Computed values

At the HSE06 level, Pb3SeTe2 (P-3m1, no. 164) shows an atomic volume of 32.8 Å^3/atom.
According to r²SCAN, BaSbO3 (R-3, no. 148) has an atomic volume of 15.3 Å^3/atom.